Computed values

CdI2-type Br₂Fe
functional: r2SCAN+rVV10
E_exf per unit area: 13.8 meV Å⁻²